Calculated properties

Calculations on subsurface C_i in Ru(0001) (1.7 C atoms/nm², most stable site 2.15 to 4.3 Å deep) with rev-vdW-DF2 yield a largest displacement of a host atom of 0.14 Å and a strain energy of the host lattice of 0.81 eV.

With PW6B95-D3(BJ)//ωB97X-D3(BJ), we obtain for the gas-phase reaction HfCpCl3 + Si(OH)3(Si(OH)3) → Hf(Si(OH)3)CpCl2 + SiCl(OH)3 (second reactant: a molecular model of an oxygen vacancy, which is an Si-Si bond; surface modeled: silica) (remark: not checked against measurements; the saddle lies below the separated products; another of the model's groups binds in the highest saddle, which may lie too low; a far lower saddle may exist) an activation enthalpy at 298 K (from separated reactants, singlet path) of 30.3 kJ/mol.